Simulation summary

formula & space group & case & theory & remark & result & experiment \\
\hline
ordered Sc$_{0.6}$In$_{0.2}$Al$_{0.2}$N & #160 & (10-10) plane strained biaxially by -1.5% & r²SCAN & - & hole effective mass (harmonic mean over directions) 0.664 mₑ; energy relative to the unstrained structure 7.680 meV per atom; avg. in-plane stress (+ = tension) -7.281 GPa & - \\
ordered Ga$_{0.875}$Al$_{0.125}$Te$_{0.25}$Se$_{0.75}$ & #156 & uniaxial [1-100] strain of +2% & AK13 & - & hole effective mass (harmonic mean over directions) 0.627 mₑ & - \\
ZrSi$_{2}$GeO$_{8}$ & #8 & - & rSCAN & - & hole effective mass (harmonic mean over directions) 2.566 mₑ & - \\
Cs$_{6}$H$_{4}$ClF & #12 & - & optB88-vdW & doubtful & hole effective mass (harmonic mean over directions) 1.676 mₑ & - \\
C$_{6}$H$_{6}$BrN & #11 & - & r2SCAN+D3(BJ) & doubtful & hole effective mass (harmonic mean over directions) 5.296 mₑ & - \\
O1-NiO$_{2}$ & - & uniaxial [0001] strain of +3% & rVV10 & doubtful: it relaxed to a cell whose proportions differ from the given one's by over 8% & hole effective mass (harmonic mean over directions) 3.412 mₑ; energy relative to the unstrained structure 1.134 meV per atom; uniaxial normal stress (compression negative) 1.127 GPa & - \\
CH$_{7}$N$_{7}$O$_{4}$ & #7 & (001) plane strained biaxially by -3% & r2SCAN+D3(BJ) & doubtful & hole effective mass (harmonic mean over directions) 3.923 mₑ & - \\
N-Nb$_{2}$O$_{5}$ & - & (001) plane strained biaxially by -3.6% & BEEF-vdW & - & hole effective mass (harmonic mean over directions) 8.754 mₑ & - \\
Cd$_{4}$AtI$_{7}$ & #8 & - & r2SCAN+rVV10 & doubtful & hole effective mass (harmonic mean over directions) 0.784 mₑ & - \\
Sr$_{2}$ScIn$_{3}$O$_{8}$ (strontium scandium indium oxide) & #166 & same cell size and shape as Sr$_{2}$In$_{3}$GaO$_{8}$ & HSE06 & doubtful & hole effective mass (harmonic mean over directions) 1.800 mₑ & - \\
tetragonal WO$_{3}$ & #129 & - & vdW-DF3-opt2 & doubtful & hole effective mass (harmonic mean over directions) 1.683 mₑ & - \\
K5AuAs2 & R-3m & - & r²SCAN & doubtful & hole effective mass (harmonic mean over directions) 2.814 mₑ & - \\
moissanite-6H (SiC) & - & under +0.75% shear between [1-100] and [11-20] & optB88-vdW & - & hole effective mass (harmonic mean over directions) 0.649 mₑ & SiC (6H, P63mc): hole mass = 1 m_e (p-type, Hall measurements) \\
SrVSbO$_{6}$ & #2 & P-1 ordering, 67% unlike pairs & PBEsol & doubtful & hole effective mass (harmonic mean over directions) 2.148 mₑ & - \\
Sr$_{3}$ZrTi$_{2}$O$_{9}$ (strontium zirconium titanium oxide) & #65 & external pressure of 6 GPa & LAK & - & hole effective mass (harmonic mean over directions) 1.375 mₑ & - \\
In$_{2}$Ge$_{2}$O$_{7}$ & #227 & - & r²SCAN & - & hole effective mass (harmonic mean over directions) 1.877 mₑ & - \\